Calculated properties

| Formula | Symmetry | System | Functional | Remark | Result |
|---|---|---|---|---|---|
| YPt2Ga | P63/mmc | (10-10) surface, thickness t = 11.3 Å | HSE06 | doubtful: it includes the strain energy of another functional's geometry | surface energy 1.82 J/m2 |
| Cu2ZnGa2Se3S2 | Cm | - | AM05 | doubtful: it includes the strain energy of another functional's geometry | formation energy -0.48 eV/atom |
| CaZrIr2 | P4/mmm | neutral Zr-on-Ir antisite defect, calculated in a cell of 32 atoms | LDA | - | density of states within about 0.4 eV of the Fermi level 0.530 states/eV per atom |
| Pb2Cd5Te7 | P1 | neutral Te vacancy (site 7 of 7), 28-atom cell | PBEsol | - | mean outward shift of the defect site's first shell of neighbours -0.313 Å; largest shift of a host atom 1.404 Å |
| ordered Mg0.25Zn0.75Se0.5Te0.5 | P3m1 | Zn-site Sb (next to 1 Se and 3 Te), 1 out of 12 | MS1 | doubtful: it includes the strain energy of another functional's geometry | substitution energy 2.64 eV |
| ScZrRuGa | P4mm | (110) surface, thickness t = 9.2 Å | PBEsol | - | work function 4.14 eV |
| K2HTiF7 | P21/m | F-site S (site 2 of 5), 1 out of 28 | DD-r²SCANH | doubtful: the result may have an error that comes from the set-up or the analysis | largest spin moment on one atom 0.472 μB |
| Sr2ZnGa3Al4 | P-4m2 | - | r²SCAN+SOC | - | density of states within about 0.4 eV of the Fermi level 0.225 states/eV per atom |
| ScGeSb3Te7 | P3m1 | Te-site Bi (site 6 of 7), 1 out of 28 | LDA | - | computed widest gap near the Fermi level 0.289 eV; computed gap between filled and empty levels 0.000 eV |
| Mg7CuO8 | P4/mmm | neutral vacancy on the Mg sublattice (site 1 of 4), calculated in a cell of 32 atoms | LDA | doubtful: a missing or small moment may come from starting with too little spin, or none | density of states within about 0.4 eV of the Fermi level 0.067 states/eV per atom |
| Mg3Cd3Se2Te4 | P3m1 | Mg-site In (site 2 of 3), 1 out of 9 | r2SCAN | - | lattice constant a 4.502 Å; lattice constant c 22.11 Å; mean distance from the doped site to its 4 nearest neighbours 2.893 Å; change in volume per atom 1.238 % |
| CaLa2Se4 | P2/m | neutral vacancy on the Se sublattice (5-fold site), 28 atoms per supercell, pure elements as reference | MACE-MPA-0+D3(BJ) (machine-learned potential) | - | formation energy 4.24 eV |
| NiAu4 | I4/m | (101) surface, thickness t = 10.0 Å | r2SCAN | - | work function 5.04 eV |
| Hf2CuZn6 | P-3m1 | (0001) surface, 11.1 Å film | HSE12s | - | computed band gap 0.00 eV |
| dilithium oxide | Fm-3m | Li-site Mo, 1 out of 32 | PBEsol | doubtful: two programs disagree under PBEsol | largest spin moment on one atom 2.205 μB |
| L12 PdCu3 | - | Cu-site Ge, 1 out of 24 | HSE06 | doubtful: it includes the strain energy of another functional's geometry | substitution energy -1.03 eV |